Computed values

Mg2Al2Se5 (space group P-3m1), Zn substituting for Al, 1 in 8 by rev-vdW-DF2 (remark: doubtful: the moment doesn't fit the electron count, so bands are partly filled on this k-mesh) => total magnetic moment per cell 0.554 Bohr magnetons, largest local magnetic moment (spin contribution) 0.085 Bohr magnetons
tetragonal Ba2O6TaY, substitutional Ca impurity at the Y site (CaY), 1 out of 4 by r2SCAN+D3(BJ) => total magnetic moment per cell 0.993 Bohr magnetons, largest local magnetic moment (spin contribution) 0.064 Bohr magnetons
Mg2O4Si (space group P-3m1), substitutional Ir impurity at the Mg site (IrMg) (site 1 of 2), 1 out of 12 by PBEsol => total magnetic moment per cell 0.999 Bohr magnetons, largest local magnetic moment (spin contribution) 0.781 Bohr magnetons
IrCoPt (space group I4mm), Au substituting for Ir, 1 in 18 by SOGGA (remark: doubtful) => total magnetic moment per cell 0.118 Bohr magnetons
Cl2NbSe2 (space group P-1), substitutional W impurity at the Nb site (WNb), 1 out of 6 by r2SCAN+D3(BJ) => total magnetic moment per cell 1 Bohr magnetons, largest local magnetic moment (spin contribution) 0.211 Bohr magnetons
MnSe4TiV (space group P1), substitutional Cd impurity at the Ti site (Cd(Ti)), 1 out of 4 by LDA => total magnetic moment per cell 0.074 Bohr magnetons, largest local magnetic moment (spin contribution) 4.282 Bohr magnetons
ordered MgSn0.5Si0.5N2 (space group P21), neutral vacant Mg site (VMg) (site 2 of 2), 32 atoms per supercell by LDA => total magnetic moment per cell 2 Bohr magnetons, largest local magnetic moment (spin contribution) 0.653 Bohr magnetons
trigonal RbMgCrF6 (space group P312, No. 149), substitutional K impurity at the Rb site, 25% K-doped by r2SCAN => total magnetic moment per cell 12 Bohr magnetons, largest local magnetic moment (spin contribution) 2.555 Bohr magnetons
FH3K4 (space group I4/mmm), neutral vacant H site (VH) (site 2 of 2), 32 atoms per supercell by mBEEF => total magnetic moment per cell 1.001 Bohr magnetons, largest local magnetic moment (spin contribution) 0.010 Bohr magnetons
GaKPo2 (space group I4/mcm), substitutional Pb impurity at the Ga site (PbGa), 1 out of 8 by r2SCAN+rVV10 (remark: doubtful) => total magnetic moment per cell 0.500 Bohr magnetons, largest local magnetic moment (spin contribution) 0.048 Bohr magnetons
scheelite O4ScV, substitutional Zn impurity at the vanadium site (Zn(V)), 1 out of 4 by GAM => total magnetic moment per cell 3 Bohr magnetons, largest local magnetic moment (spin contribution) 0.630 Bohr magnetons
HfS3 (space group P21/m), substitutional Lu impurity at the Hf site (LuHf), 1 out of 8 by DD-RSH-CAM (remark: doubtful) => total magnetic moment per cell 0.500 Bohr magnetons, largest local magnetic moment (spin contribution) 0.031 Bohr magnetons
M-type LuO4Ta, substitutional Re impurity at the Lu site (ReLu), 12.5% Re-doped by N12 => total magnetic moment per cell 1.999 Bohr magnetons, largest local magnetic moment (spin contribution) 1.522 Bohr magnetons
Cs5CuAs2 (space group R-3m), Ba substituting for Cs (14-fold site), 1 in 20 by HSE06 => total magnetic moment per cell 1 Bohr magnetons, largest local magnetic moment (spin contribution) 0.090 Bohr magnetons
ordered Cd0.4Zn0.6S0.2Se0.8 (space group R3m), neutral vacant Cd site (VCd) (next to 4 Se), 30 atoms per supercell by r2SCAN+D3(BJ) (remark: doubtful: the moment doesn't fit the electron count, so bands are partly filled on this k-mesh) => total magnetic moment per cell 0.839 Bohr magnetons, largest local magnetic moment (spin contribution) 0.109 Bohr magnetons
chlorargyrite (AgCl), substitutional Co impurity at the Ag site (CoAg), 1 out of 16 by r2SCAN+rVV10 => total magnetic moment per cell 2.074 Bohr magnetons, largest local magnetic moment (spin contribution) 1.962 Bohr magnetons